With DFT (r2SCAN), we obtain for Ti₂V₃Mo₄ (P3̄m1) a reflectance at 450 nm of 58 %, a reflectance at 550 nm of 60 %, a reflectance at 633 nm of 60 % and a reflectance at 650 nm of 60 %.
Calculations on NiPd₃Si₄ (P2₁/m) with DFT (r2SCAN) yield a reflectance at 450 nm of 50 %, a reflectance at 550 nm of 48 %, a reflectance at 633 nm of 48 % and a reflectance at 650 nm of 48 %.
With DFT (r2SCAN), we obtain for CoPt2Cu (R-3m) a reflectance at 450 nm of 61 %, a reflectance at 550 nm of 65 %, a reflectance at 633 nm of 68 % and a reflectance at 650 nm of 69 %.
With DFT (r2SCAN), we obtain for BaPt₃GeSb (Cmcm) a reflectance at 450 nm of 48 %, a reflectance at 550 nm of 46 %, a reflectance at 633 nm of 50 % and a reflectance at 650 nm of 50 %.
Calculations on AuIn₂Se₄ (I4̄) with r2SCAN+rVV10 yield a reflectance at 450 nm of 28 %, a reflectance at 550 nm of 25 %, a reflectance at 633 nm of 19 % and a reflectance at 650 nm of 18 %.
Calculations on Ti5Zn (P-62m) with DFT (r2SCAN) yield a reflectance at 450 nm of 54 %, a reflectance at 550 nm of 58 %, a reflectance at 633 nm of 59 % and a reflectance at 650 nm of 60 %.
Calculations on Ni₃RuGa₄ (P4/mmm) with DFT (r2SCAN) yield a reflectance at 450 nm of 39 %, a reflectance at 550 nm of 50 %, a reflectance at 633 nm of 54 % and a reflectance at 650 nm of 54 %.
Calculations on Sr₂PtBr (P2₁/m) with r2SCAN+rVV10 yield a reflectance at 450 nm of 28 %, a reflectance at 550 nm of 30 %, a reflectance at 633 nm of 31 % and a reflectance at 650 nm of 32 %.
Calculations on YScRhPd (F4̄3m) with DFT (r2SCAN) yield a reflectance at 450 nm of 33 %, a reflectance at 550 nm of 43 %, a reflectance at 633 nm of 55 % and a reflectance at 650 nm of 56 %.
Calculations on Ba₂Au₃Ga₄Si (P4̄m2) with DFT (r2SCAN) yield a reflectance at 450 nm of 52 %, a reflectance at 550 nm of 57 %, a reflectance at 633 nm of 60 % and a reflectance at 650 nm of 60 %.
With DFT (r2SCAN), we obtain for LuAuIn (P6̄2m) a reflectance at 450 nm of 48 %, a reflectance at 550 nm of 59 %, a reflectance at 633 nm of 61 % and a reflectance at 650 nm of 62 %.
Calculations on Pd₅Pt₂In₂ (C2/m) with DFT (r2SCAN) yield a reflectance at 450 nm of 55 %, a reflectance at 550 nm of 59 %, a reflectance at 633 nm of 63 % and a reflectance at 650 nm of 63 %.
With DFT (r2SCAN), we obtain for Ca₂Al₅ (C2/m) a reflectance at 450 nm of 65 %, a reflectance at 550 nm of 63 %, a reflectance at 633 nm of 63 % and a reflectance at 650 nm of 63 %.
With DFT (r2SCAN), we obtain for Sr2NiPt3Sn4 (P-4m2) a reflectance at 450 nm of 52 %, a reflectance at 550 nm of 58 %, a reflectance at 633 nm of 62 % and a reflectance at 650 nm of 63 %.
With DFT (r2SCAN), we obtain for Zr₂Ni₆Ge (P3̄m1) a reflectance at 450 nm of 54 %, a reflectance at 550 nm of 61 %, a reflectance at 633 nm of 61 % and a reflectance at 650 nm of 61 %.
With DFT (r2SCAN), we obtain for La₄Pd₃Si (Pmm2) a reflectance at 450 nm of 44 %, a reflectance at 550 nm of 50 %, a reflectance at 633 nm of 53 % and a reflectance at 650 nm of 54 %.